Simulation summary

Calculations on HfSe2S (P21/m, #11) with the study of doping limits (r2SCAN+rVV10, against HSE06's band edges) yield a p-type Fermi-level pinning energy above the valence-band maximum of -0.35 eV and a CBM energy minus n-type Fermi-level pinning energy of -0.51 eV.
With the study of doping limits (r2SCAN, against HSE06's band edges), we obtain for K2Li2CuGaSe4 (Ibam) a p-type Fermi-level pinning energy above the valence-band maximum of 0.28 eV and a CBM energy minus n-type Fermi-level pinning energy of 1.40 eV.
Calculations on ε-bismuth sesquioxide with the study of doping limits (r2SCAN, against HSE06's band edges) yield a p-type Fermi-level pinning energy above the valence-band maximum of 1.21 eV and a CBM energy minus n-type Fermi-level pinning energy of 0.55 eV.
With the study of doping limits (r2SCAN+rVV10, against HSE06's band edges), we obtain for Al3GaTe4 (P3m1, #156) a p-type Fermi-level pinning energy above the valence-band maximum of -0.40 eV.
Calculations on GaInAs2 (Pna21, #33) with the study of doping limits (r2SCAN+rVV10, against HSE06's band edges) yield a p-type Fermi-level pinning energy above the valence-band maximum of -0.81 eV and a CBM energy minus n-type Fermi-level pinning energy of -0.65 eV.
With the study of doping limits (r2SCAN, against HSE06's band edges), we obtain for Cs8Mg32Sb3As21 (P4/mmm) a p-type Fermi-level pinning energy above the valence-band maximum of 0.07 eV and a CBM energy minus n-type Fermi-level pinning energy of -0.57 eV.
Calculations on chalcopyrite GaAlAs2 (I-42d) with the study of doping limits (r2SCAN, against HSE06's band edges) yield a p-type Fermi-level pinning energy above the valence-band maximum of -0.52 eV and a CBM energy minus n-type Fermi-level pinning energy of -0.07 eV.
Calculations on Cu4Si5O12 (P-421c, #114) with the study of doping limits (r2SCAN, against HSE06's band edges) yield a p-type Fermi-level pinning energy above the valence-band maximum of -0.74 eV and a CBM energy minus n-type Fermi-level pinning energy of 1.83 eV.